Simulation summary

Crystal  Method  Result
dissolved hydrogen in copper containing 500 parts per million titanium at 280 °C  Ours   (LDA)  hopping barrier 0.406 eV; binding energy of the trap 0.118 eV; log10 of the apparent diffusion coefficient in m²/s -9.990
H dissolved in Pd with a vacancy fraction of 1000 ppm at T = 150 °C  GGA-PBE  hopping barrier 0.251 eV; binding energy of the trap 0.150 eV